r2SCAN gives Co6Pd5 [P-1] a ρ_calc of 10.24 g cm⁻³, an energy above the lowest-energy combination of other phases of 73 meV/atom, a cohesive energy Ec of 4.39 eV atom⁻¹ and a Fermi-level density of states of 0.75 per eV per atom.
r2SCAN gives triclinic O13Te5Y2 [No. 2] a ρ_calc of 5.45 g cm⁻³, an energy above the lowest-energy combination of other phases of -3 meV/atom and a cohesive energy Ec of 4.68 eV atom⁻¹.
r2SCAN gives tetragonal Ir2Si2Th [No. 129] a ρ_calc of 12.89 g cm⁻³, an energy above the lowest-energy combination of other phases of -95 meV/atom, a cohesive energy Ec of 7.07 eV atom⁻¹ and a Fermi-level density of states of 0.53 per eV per atom.
r2SCAN predicts that cubic Laves phase Al2La [No. 227] has a ρ_calc of 4.76 g cm⁻³, an energy above the lowest-energy combination of other phases of -36 meV/atom, a cohesive energy Ec of 4.25 eV atom⁻¹ and a Fermi-level density of states of 0.62 per eV per atom. As measured, Al2La (Fd-3m) has a density of 4.74 g/cm³ (X-ray density).
r2SCAN gives NiMo17N36 [R3m] a ρ_calc of 7.15 g cm⁻³, an energy above the lowest-energy combination of other phases of 107 meV/atom, a cohesive energy Ec of 5.36 eV atom⁻¹ and a Fermi-level density of states of 0.00 per eV per atom.
r2SCAN+rVV10 gives tetragonal ordered Mg0.75Zn0.25Te [No. 115] a ρ_calc of 4.21 g cm⁻³, an energy above the lowest-energy combination of other phases of 13 meV/atom and a cohesive energy Ec of 3.04 eV atom⁻¹.
r2SCAN gives tetragonal Fe7Ga [No. 139] a ρ_calc of 8.07 g cm⁻³, an energy above the lowest-energy combination of other phases of 3 meV/atom, a cohesive energy Ec of 4.50 eV atom⁻¹ and a Fermi-level density of states of 0.52 per eV per atom.
r2SCAN gives YMnO3 [P63cm] a ρ_calc of 5.16 g cm⁻³, an energy above the lowest-energy combination of other phases of -28 meV/atom and a cohesive energy Ec of 6.21 eV atom⁻¹. Measurements on it find a density of 5.14 g/cm³ (hexagonal, single crystal).